Computed values

W diffusion along the Σ11 (332)[1-10] symmetric tilt grain boundary in bcc Mo | RPBE (remark: the same calculation in r2SCAN missed its lab check) | relative energy of substitutional W, referenced to the most stable W state there: 0.00 eV | relative energy of the substitutional W–vacancy pair on Mo sites, referenced to the most stable W state there: 1.71 eV | relative energy of the W interstitial or interstitialcy, referenced to the most stable W state there: 2.17 eV